Simulation summary

CaYCr2O8 in F222 by r2SCAN+U -> magnetic moment 0.1 Bohr magnetons per atom